First-principles data

Compound  Case  Functional  Remark  Result
amorphous phase of In-Ga-Zn-O with 2:1:2 cation stoichiometry  O atom (of a hydroxyl; neighbours Zn at 1.94 Å (which has 4 O), In at 2.06 Å (5 O); H at 0.979 Å; 0.98 Å from the defect) at interstitial H (charge +1; as a hydroxyl; nearest metals Zn at 2.5 Å, Zn at 2.5 Å, Zn at 2.5 Å, In at 2.6 Å and In at 2.7 Å), 1 eV broadening, energy scale calibrated to ZnO's measured peak  LAK with a full core hole on r2SCAN geometries  such values missed their lab check; a learned potential made the glass; the structure isn't a minimum in HSE06  onset of the O K-edge absorption (where the cross-section reaches 0.25 Mb) 533.07 eV; centroid of the O K-edge absorption (over 528 to 548 eV) 539.81 eV; peak energy of the O K-edge absorption (1st of 3 peaks) 537.1 eV; peak energy of the O K-edge absorption (2nd of 3 peaks) 540.0 eV; peak energy of the O K-edge absorption (3rd of 3 peaks) 543.2 eV
amorphous phase of In-Ga-Zn-O with 10:1:1 cation stoichiometry  O atom (of a hydroxyl; neighbours In at 2.13 Å (which has 6 O), In at 2.25 Å (6 O), In at 2.34 Å (6 O); H at 1.008 Å; 1.01 Å from the defect) at interstitial H (charge +1; as a hydroxyl; nearest metals Zn at 2.2 Å, In at 2.6 Å, In at 2.7 Å, In at 2.8 Å and In at 2.9 Å), 1 eV broadening, energy scale calibrated to ZnO's measured peak  r2SCAN with a full core hole  such values missed their lab check; a learned potential made the glass  onset of the O K-edge absorption (where the cross-section reaches 0.25 Mb) 533.19 eV; centroid of the O K-edge absorption (over 528 to 548 eV) 539.59 eV; peak energy of the O K-edge absorption (1st of 2 peaks) 534.7 eV; peak energy of the O K-edge absorption (2nd of 2 peaks) 539.9 eV
amorphous phase of In-Ga-Zn-O with 1:2:1 cation stoichiometry  O atom (neighbours Ga at 1.77 Å (which has 4 O), Zn at 2.01 Å (5 O), In at 2.06 Å (6 O)), defect-free, quenched sample 4, 1 eV broadening, energy scale calibrated to ZnO's measured peak  r2SCAN with half a core hole  such values missed their lab check; a learned potential made the glass  onset of the O K-edge absorption (where the cross-section reaches 0.25 Mb) 532.24 eV; centroid of the O K-edge absorption (over 528 to 548 eV) 538.95 eV; peak energy of the O K-edge absorption (1st of 4 peaks) 535.0 eV; peak energy of the O K-edge absorption (2nd of 4 peaks) 539.2 eV; peak energy of the O K-edge absorption (3rd of 4 peaks) 542.3 eV; peak energy of the O K-edge absorption (4th of 4 peaks) 544.9 eV
amorphous In-Ga-Zn oxide (In:Ga:Zn = 1:3:6)  O atom (neighbours Zn at 1.98 Å (which has 4 O), Zn at 2.01 Å (3 O), Zn at 2.03 Å (4 O), In at 2.09 Å (4 O)), defect-free, quenched sample 1, 1 eV broadening, energy scale calibrated to ZnO's measured peak  r2SCAN with half a core hole  such values missed their lab check; a learned potential made the glass  onset of the O K-edge absorption (where the cross-section reaches 0.25 Mb) 531.95 eV; centroid of the O K-edge absorption (over 528 to 548 eV) 538.39 eV; peak energy of the O K-edge absorption (1st of 2 peaks) 537.2 eV; peak energy of the O K-edge absorption (2nd of 2 peaks) 542.1 eV
a-InGaZnO4 at a low density of 5.53 g/cm³  O atom (of a hydroxyl; neighbours Ga at 1.91 Å (which has 4 O), Zn at 2.01 Å (4 O), In at 2.41 Å (6 O); H at 0.996 Å; 1.0 Å from the defect) at interstitial H (charge +1; as a hydroxyl; nearest metals Zn at 2.4 Å, Ga at 2.5 Å, Ga at 2.5 Å, In at 2.6 Å and In at 3.0 Å), 1 eV broadening, energy scale calibrated to ZnO's measured peak  r2SCAN with half a core hole  such values missed their lab check; a learned potential made the glass  onset of the O K-edge absorption (where the cross-section reaches 0.25 Mb) 534.03 eV; centroid of the O K-edge absorption (over 528 to 548 eV) 540.53 eV; peak energy of the O K-edge absorption (1st of 3 peaks) 535.3 eV; peak energy of the O K-edge absorption (2nd of 3 peaks) 538.7 eV; peak energy of the O K-edge absorption (3rd of 3 peaks) 541.3 eV
amorphous InGaO_x (In/Ga = 1/1)  O atom (neighbours Ga at 1.87 Å (which has 4 O), In at 2.15 Å (6 O), In at 2.19 Å (6 O); 3.26 Å from the defect) at an O vacancy (charge +2; the missing O was bonded to 1 In and 2 Ga; nearest metals Ga at 1.8 Å, In at 2.3 Å, Ga at 2.7 Å, Ga at 2.8 Å and In at 3.2 Å), 1 eV broadening, energy scale calibrated to ZnO's measured peak  r2SCAN with a full core hole  such values missed their lab check; a learned potential made the glass; includes a lasting rearrangement of the glass  onset of the O K-edge absorption (where the cross-section reaches 0.25 Mb) 531.39 eV; centroid of the O K-edge absorption (over 528 to 548 eV) 538.59 eV; peak energy of the O K-edge absorption (1st of 2 peaks) 533.4 eV; peak energy of the O K-edge absorption (2nd of 2 peaks) 538.2 eV
amorphous phase of In-Ga-Zn-O with 5:1:3 cation stoichiometry  O atom (neighbours Zn at 1.99 Å (which has 4 O), Zn at 1.99 Å (4 O), Ga at 2.05 Å (5 O), In at 2.10 Å (5 O)), defect-free, quenched sample 3, 1 eV broadening, energy scale calibrated to ZnO's measured peak  r2SCAN with a full core hole  such values missed their lab check; a learned potential made the glass  onset of the O K-edge absorption (where the cross-section reaches 0.25 Mb) 531.96 eV; centroid of the O K-edge absorption (over 528 to 548 eV) 538.76 eV; peak energy of the O K-edge absorption (1st of 3 peaks) 534.1 eV; peak energy of the O K-edge absorption (2nd of 3 peaks) 538.1 eV; peak energy of the O K-edge absorption (3rd of 3 peaks) 543.7 eV
amorphous phase of In-Ga-Zn-O with 4:1:1 cation stoichiometry  O atom (neighbours In at 2.05 Å (which has 6 O), In at 2.11 Å (6 O), In at 2.15 Å (6 O)), defect-free, quenched sample 4, 1 eV broadening, energy scale calibrated to ZnO's measured peak  LAK with a full core hole on r2SCAN geometries  such values missed their lab check; a learned potential made the glass  onset of the O K-edge absorption (where the cross-section reaches 0.25 Mb) 530.92 eV; centroid of the O K-edge absorption (over 528 to 548 eV) 538.16 eV; peak energy of the O K-edge absorption (1st of 4 peaks) 532.8 eV; peak energy of the O K-edge absorption (2nd of 4 peaks) 536.6 eV; peak energy of the O K-edge absorption (3rd of 4 peaks) 539.5 eV; peak energy of the O K-edge absorption (4th of 4 peaks) 542.7 eV
amorphous In-Ga-Zn oxide (In:Ga:Zn = 1:1:2)  O atom (neighbours Ga at 1.89 Å (which has 4 O), Zn at 1.99 Å (4 O), In at 2.07 Å (5 O), Zn at 2.29 Å (5 O)), defect-free, quenched sample 1, 1 eV broadening, energy scale calibrated to ZnO's measured peak  r2SCAN with a full core hole  such values missed their lab check; a learned potential made the glass  onset of the O K-edge absorption (where the cross-section reaches 0.25 Mb) 531.86 eV; centroid of the O K-edge absorption (over 528 to 548 eV) 538.54 eV; peak energy of the O K-edge absorption (1st of 4 peaks) 533.7 eV; peak energy of the O K-edge absorption (2nd of 4 peaks) 535.4 eV; peak energy of the O K-edge absorption (3rd of 4 peaks) 537.2 eV; peak energy of the O K-edge absorption (4th of 4 peaks) 541.6 eV
amorphous phase of In-Ga-Zn-O with 2:1:1 cation stoichiometry  O atom (neighbours Zn at 1.86 Å (which has 3 O), In at 2.19 Å (5 O), In at 2.28 Å (5 O), In at 2.47 Å (6 O); 3.86 Å from the defect) at an O vacancy (charge 0; the missing O was bonded to 3 In and 1 Ga; nearest metals In at 1.5 Å, In at 1.9 Å, Ga at 2.4 Å, In at 2.8 Å and Zn at 3.2 Å), 1 eV broadening, energy scale calibrated to ZnO's measured peak  r2SCAN with half a core hole  such values missed their lab check; a learned potential made the glass; includes a lasting rearrangement of the glass  onset of the O K-edge absorption (where the cross-section reaches 0.25 Mb) 531.37 eV; centroid of the O K-edge absorption (over 528 to 548 eV) 538.15 eV; peak energy of the O K-edge absorption (1st of 2 peaks) 533.7 eV; peak energy of the O K-edge absorption (2nd of 2 peaks) 536.3 eV
amorphous In-Ga-Zn oxide (In:Ga:Zn = 5:1:6)  O atom (neighbours Ga at 1.86 Å (which has 4 O), Zn at 1.99 Å (4 O), Zn at 2.05 Å (4 O), Zn at 2.14 Å (4 O)), defect-free, quenched sample 3, 1 eV broadening, energy scale calibrated to ZnO's measured peak  LAK with a full core hole on r2SCAN geometries  such values missed their lab check; a learned potential made the glass  onset of the O K-edge absorption (where the cross-section reaches 0.25 Mb) 532.51 eV; centroid of the O K-edge absorption (over 528 to 548 eV) 538.28 eV; peak energy of the O K-edge absorption (the only peak) 535.1 eV
amorphous phase of In-Ga-Zn-O with 4:2:3 cation stoichiometry  O atom (neighbours Ga at 1.89 Å (which has 4 O), Ga at 2.11 Å (5 O), In at 2.16 Å (5 O), Zn at 2.17 Å (4 O); 1.68 Å from the defect) at an O vacancy (charge +2; the missing O was bonded to 1 In, 1 Ga and 1 Zn; nearest metals Zn at 2.0 Å, Ga at 2.5 Å, In at 2.5 Å, Zn at 3.2 Å and Ga at 3.6 Å), 1 eV broadening, energy scale calibrated to ZnO's measured peak  r2SCAN with half a core hole  such values missed their lab check; a learned potential made the glass  onset of the O K-edge absorption (where the cross-section reaches 0.25 Mb) 532.59 eV; centroid of the O K-edge absorption (over 528 to 548 eV) 538.63 eV; peak energy of the O K-edge absorption (1st of 3 peaks) 534.6 eV; peak energy of the O K-edge absorption (2nd of 3 peaks) 537.5 eV; peak energy of the O K-edge absorption (3rd of 3 peaks) 546.4 eV